DFT results

amorphous In2O3, In atom (bonded to 6 O; 2.65 Å from the defect) at an O vacancy (charge +2; the missing O was bonded to 4 In; nearest metals In at 2.2 Å, In at 2.6 Å, In at 2.7 Å, In at 2.8 Å and In at 3.6 Å); HSE06 on r²SCAN geometries (remark: such values missed their lab check, which had only other elements; a learned potential made the glass; includes a lasting rearrangement of the glass); quadrupole coupling C_Q of ¹¹⁵In: 185 MHz
hexagonal La2O3, native oxygen interstitial paired with a native oxygen interstitial, charge -2, at a 6-fold site of O, C1 symmetry, local vibrational mode: the 5th highest of 6, mostly of atoms other than the defect's O and O; r²SCAN (remark: its lab check passed, but had no case like this; may lie within the host's longitudinal optical band); harmonic wavenumber: 567 cm-1
m-ZrO2, aluminum incorporated on the zirconium sublattice paired with silicon incorporated on the zirconium sublattice, charge 0, spin 1/2, about C1 symmetry, nucleus: O with 1 Si at 1.64 Å, 1 Al at 2.00 Å and 1 Zr at 2.23 Å, 4.25 Å from the atom with the most spin; HSE (remark: a lower, rearranged state exists); isotropic ¹⁷O hyperfine coupling a: -3.29 MHz; axial ¹⁷O hyperfine coupling b (A∥ = a + 2b): -3.93 MHz; quadrupole coupling eQVzz/h of ¹⁷O: 2.94 MHz; field-gradient asymmetry η: 0.56; net spin on the atom (in its Voronoi cell): 0.021 electrons; net s spin on the atom (in its PAW sphere): 0.001 electrons
a-In–Ga–Zn–O with cation ratio In:Ga:Zn = 4:1:1, O atom (bonded to 2 In and 1 Ga at 1.84 to 2.10 Å), no defects, quench #5; r²SCAN with semicore states (remark: such values missed their lab check; a learned potential made the glass); quadrupole coupling C_Q of ¹⁷O: 6.09 MHz
reaction MoCp(CO)2(NO)* → MoCp(CO)(NO)* + CO* on Mo(111); harmonic transition-state theory on optB88-vdW//rev-vdW-DF2 (remark: the same calculation in rev-vdW-DF2 missed its lab check on barriers; an adsorbate's ring lies on the surface, and has nearly left its metal; it probably has a faster way to split); log10 of the forward rate constant in s⁻¹ (200 °C): 12.0; log10 of the forward rate constant in s⁻¹ (300 °C): 12.3; log10 of the forward rate constant in s⁻¹ (400 °C): 12.4
Ta2AlC (No. 194), platinum incorporated on the aluminum sublattice; RPBE on r²SCAN geometries (remark: not checked against measurements); solution energy (against bulk Pt and bulk Al): -0.36 eV
reaction AlH2(Cp)* → AlH(Cp)* + H* on Al-terminated D023-ZrAl3(110); rev-vdW-DF2 (remark: this method puts whole depositions too far uphill); reaction energy (each species adsorbed separately): 0.22 eV
BAs (No. 216), Ga_B at the (111) CTB, rotation twin, charge state 0, relative to the same site in the bulk; r²SCAN (VASP) (remark: not checked against measurements); site energy (1.1 Å from the fault's middle towards the anion face, in hexagonal stacking): -0.097 eV; site energy (1.7 Å from the fault's middle towards the cation face, in cubic stacking): -0.055 eV; site energy (3.8 Å from the fault's middle towards the anion face, in cubic stacking): 0.012 eV; site energy (4.5 Å from the fault's middle towards the cation face, in cubic stacking): 0.004 eV; site energy (6.6 Å from the fault's middle towards the anion face, in cubic stacking): 0.000 eV
O diffusion along the coincidence interface of Mo(110) with N-terminated wurtzite AlN(000-1), commensurate 6:5 interface supercell, rotated 19.5°, AlN strained 1.4%/-0.6%; RPBE (remark: the same calculation in r2SCAN missed its lab check; an idealized interface); segregation energy from its most stable site in bulk Mo (negative if bound): -2.42 eV
Si-Si scission by F⁻(aq) (Si model cluster: SiH(SiH3)2-SiH3), plus 3 explicit H2O, etchant conc. 1 M, proceeding associatively; LC-ωPBE-D3(BJ)/SMD//B3LYP-D4 (remark: this method missed its lab check; the change with temperature is unreliable); log10 of the Eyring rate per bond in s⁻¹ (80 °C, 1 mol/L of etchant): -8.1
a-In–Ga–Zn–O with cation ratio In:Ga:Zn = 1:4:1, O atom (bonded to 2 In and 1 Ga; 2.60 Å from the defect) at interstitial H (charge -1; as a hydroxyl; nearest metals Ga at 2.4 Å, Ga at 2.5 Å, In at 2.5 Å, Ga at 3.3 Å and Ga at 3.5 Å); r²SCAN (remark: such values missed their lab check; a learned potential made the glass; the structure isn't a minimum in HSE06; metals trap two of the electrons, and in HSE06 such forms are almost never as stable as charge +1; includes a lasting rearrangement of the glass); quadrupole coupling C_Q of ¹⁷O: 5.40 MHz; field-gradient asymmetry η: 0.27
Ru(0001), with a quarter layer of O in hcp hollows (2×2), band of the symmetric Ru-O stretch of O bonded to In and three Ru (mixed with the O-In stretch of In bonded to two C and O; one mode per cell) at the reacting site after the step InMe3 → InMe2* + Me*, supercell cross-section 1.0 nm²; GGA-PBEsol (remark: another conformer than in r2SCAN+rVV10; the product may have lower forms); mean length of the stretching bonds: 2.069 Å
elementary step SiH3CH3* → SiH2CH3* + H* on CoSi(100) (Co/Si termination) precovered with 1.9 cyclopentadienyl (Cp) per nm², cell cross-section 1.56 nm^2; harmonic transition-state theory on r²SCAN+rVV10//rev-vdW-DF2 (remark: the same calculation in rev-vdW-DF2 missed its lab check on clean surfaces' barriers; it may split as it lands; the slab's lower magnetic state isn't used); log10 of the forward rate constant in s⁻¹ (200 °C): 11.9; log10 of the forward rate constant in s⁻¹ (300 °C): 12.1; log10 of the forward rate constant in s⁻¹ (400 °C): 12.3
zinc-blende ZnS (F-43m), Au on Zn's site; r²SCAN; distance from the Au atom to its nearest neighbour, S (charge +1): 2.40 Å; displacement of the Au atom from the lattice site (charge +1): 0.18 Å; distance from the Au atom to its nearest neighbour, S (charge 0): 2.44 Å; displacement of the Au atom from the lattice site (charge 0): 0.09 Å; distance from the Au atom to its nearest neighbour, S (charge -1): 2.38 Å; displacement of the Au atom from the lattice site (charge -1): 0.41 Å
anatase TiO2, potassium interstitial, at the global minimum of its migration energy profile; HSE (remark: not checked against measurements); lowest principal value of the elastic dipole (positive if it expands the crystal) (charge +1, Fermi level at the valence band top): 4.4 eV; middle principal value of the elastic dipole (positive if it expands the crystal) (charge +1, Fermi level at the valence band top): 23.2 eV; highest principal value of the elastic dipole (positive if it expands the crystal) (charge +1, Fermi level at the valence band top): 32.2 eV
In-Zn-O in the amorphous phase (In:Zn at. ratio 5:1), O atom (bonded to 1 In and 3 Zn; 2.87 Å from the defect) at an O vacancy holding two H (charge 0; as two H on metals; the missing O was bonded to 2 In and 1 Zn; nearest metals Zn at 1.9 Å, In at 2.2 Å, In at 2.4 Å, Zn at 3.2 Å and In at 3.4 Å); r²SCAN (remark: not checked against measurements; a learned potential made the glass; the structure isn't a minimum in HSE06; with the core hole its sign may differ); initial-state O 1s binding-energy shift (relative to its element's mean in the defect-free film): 0.42 eV; initial-state O 1s binding-energy shift (relative to the same atom without the defect): 0.15 eV